Simulation summary

beta-trisilicon tetranitride, nitrogen interstitial, spin magnetic moments of 1 and 0 μB in charge states +2 and +1, respectively
functional: r2SCAN
remark: one charge would lose its carrier to a band; such barriers missed their lab check, and real ones can be far lower
height of the crossing point above the initial-state minimum in the configuration coordinate diagram, hole capture at q = +1: 0.52 eV

alpha-quartz silicon dioxide, complex of silicon-site arsenic and a hydrogen interstitial defect, total magnetization (μB): 1 for q = +1, 0 for q = 0, metastable minimum for q = +1
functional: DD-r²SCAN
remark: it has rearranged away from the named sites; one charge is never the lowest (negative U); one vibration describes it poorly; such barriers missed their lab check, and real ones can be far lower
height of the crossing point above the initial-state minimum in the configuration coordinate diagram, hole capture at q = 0: 1.76 eV
ΔEb for h⁺ capture (Marcus), initial charge state 0: 0.35 eV

baddeleyite-type hafnium dioxide, hafnium interstitial, spin magnetic moments of 1 and 0 μB in charge states +3 and +2, respectively
functional: r2SCAN
remark: such barriers missed their lab check, and real ones can be far lower
classical barrier to electron trapping by the defect in charge state +3, from configuration-coordinate curves: 0.31 eV
non-radiative electron-capture barrier by Marcus theory, starting from charge state +3: 0.17 eV

4H-carborundum, iridium interstitial defect, spin magnetic moments of 0 and 1 μB in charge states +3 and +2, respectively
functional: r2SCAN
remark: one charge is never the lowest (negative U); the carrier changes its orbital on the way; from an extrapolated curve; such barriers missed their lab check, and real ones can be far lower
classical barrier to electron trapping by the defect in charge state +3, from configuration-coordinate curves: 1.79 eV

alpha-Al2O3 (R-3c), P on Al's site, net spin 0 μB at charge +2 and 1 μB at charge +1
functional: HSE06
remark: one charge is never the lowest (negative U); such barriers missed their lab check, and real ones can be far lower
height of the crossing point above the initial-state minimum in the configuration coordinate diagram, hole capture at q = +1: 0.98 eV

monoclinic zirconium oxide, zirconium-site indium, spin magnetic moments of 1 and 0 μB in charge states 0 and -1, respectively
functional: HISS
remark: the same atoms are lower as another defect; the host also self-traps holes; from an extrapolated curve; such barriers missed their lab check, and real ones can be far lower
height of the crossing point above the initial-state minimum in the configuration coordinate diagram, hole capture at q = -1: 0.01 eV
ΔEb for h⁺ capture (Marcus), initial charge state -1: 0.02 eV

cubic BAs (F-43m), vacancy of B, net spin 3 μB at charge 0 and 2 μB at charge -1
functional: r2SCAN
remark: the spin is unsure; from an extrapolated curve; such barriers missed their lab check, and real ones can be far lower
height of the crossing point above the initial-state minimum in the configuration coordinate diagram, hole capture at q = -1: 0.24 eV

α-gallium(III) nitride, gallium–nitrogen divacancy, spin magnetic moments of 1 and 0 μB in charge states +1 and 0, respectively
functional: HISS
remark: such barriers missed their lab check, and real ones can be far lower
classical barrier to electron trapping by the defect in charge state +1, from configuration-coordinate curves: 0.92 eV
non-radiative electron-capture barrier by Marcus theory, starting from charge state +1: 0.94 eV
ΔEb for h⁺ capture (Marcus), initial charge state 0: 0.30 eV

A-type lanthanum(III) oxide, oxygen vacancy defect, on O bonded to 6 La at 2.73 Å on average, magnetization 0 μB per cell at charge 0 and 1 μB per cell at charge -1
functional: r2SCAN
remark: one charge is never the lowest (negative U); one charge would lose its carrier to a band; from an extrapolated curve; such barriers missed their lab check, and real ones can be far lower
classical barrier to electron trapping by the defect in charge state 0, from configuration-coordinate curves: 0.22 eV
non-radiative electron-capture barrier by Marcus theory, starting from charge state 0: 0.23 eV

diamond-cubic germanium, substitutional nitrogen dopant, spin magnetic moments of 0 and 1 μB in charge states +1 and 0, respectively
functional: r2SCAN
remark: from an extrapolated curve; such barriers missed their lab check, and real ones can be far lower
classical barrier to electron trapping by the defect in charge state +1, from configuration-coordinate curves: 1.75 eV

zinc-blende GaP (F-43m), Ru on Ga's site, net spin 2 μB at charge -1 and 3 μB at charge -2
functional: r2SCAN
remark: the spin is unsure; such barriers missed their lab check, and real ones can be far lower
classical barrier to electron trapping by the defect in charge state -1, from configuration-coordinate curves: 0.02 eV
non-radiative electron-capture barrier by Marcus theory, starting from charge state -1: 0.02 eV

InGaZnO4 (P2/m), W on In's site, with its cations ordered, on the In site with 6 O neighbours at a mean 2.19 Å, net spin 1 μB at charge +2 and 2 μB at charge +1
functional: r2SCAN
remark: one charge would lose its carrier to a band; from an extrapolated curve; such barriers missed their lab check, and real ones can be far lower
classical barrier to electron trapping by the defect in charge state +2, from configuration-coordinate curves: 0.20 eV
non-radiative electron-capture barrier by Marcus theory, starting from charge state +2: 0.19 eV
ΔEb for h⁺ capture (Marcus), initial charge state +1: 0.33 eV